First-principles data

Formula; Space group; Case; expt.; Theory; Remark; Result
Al₃Ni; Pnma, orthorhombic; -; density 3.95 g/cm³ (ε); DFT (r2SCAN); -; "volumetric mass density 4.05 g cm⁻³; ΔE vs. competing phases -12 meV per atom; cohesive energy E_c 4.27 eV per atom; density of states at the Fermi level 0.26 per eV per atom"
beta-InSe; P6₃/mmc, hexagonal; -; -; strained cells' levels (r2SCAN, without spin-orbit coupling); -; deformation potential E_def of the valence band 2.7 eV
CdI2-type SiS2; P-3m1; -; -; r2SCAN+D4; -; total magnetic moment per atom 0.00 μ_B/atom
CsPbP; P63mc; -; -; hybrid DFT (HSE06); -; calculated minimum direct energy gap 0.98 eV
W₄V; R-3m, rhombohedral; (11-20) surface plane; -; DFT (r2SCAN); -; surface energy per unit area 3.46 J m-2
Rb₂Si₄O₉; P-1, triclinic; temperature: 300; -; hybrid DFT (HSE06); -; c-axis lattice thermal conductivity at 300 K from the Boltzmann transport equation with HSE06 0.80 W m⁻¹ K⁻¹
NdCrB4; Pbam; -; -; DFT-PBEsol; 4f moments left out; total magnetic moment per atom 0.00 μ_B/atom
CdMg₃Li₈Si₄Te₁₆; P-4, tetragonal; -; -; DFT (r2SCAN); -; "modulus of elasticity in shear 12 GPa; Young's modulus 31 GPa"
SnSbP; Pbam, orthorhombic; -; -; hybrid DFT (HSE06); -; calculated energy gap 0.94 eV
Ir₂SrP₂; P3₂21, trigonal; -; -; DFT (r2SCAN); -; "volumetric mass density 9.54 g cm⁻³; ΔE vs. competing phases -100 meV per atom; cohesive energy E_c 5.60 eV per atom"
BiAs; Pnma, orthorhombic; -; -; DFT (r2SCAN); -; E_f 0.01 eV per atom
SnTiHf₄C₄; P6₃mc, hexagonal; -; -; hybrid DFT (HSE06); -; calculated energy gap 0.00 eV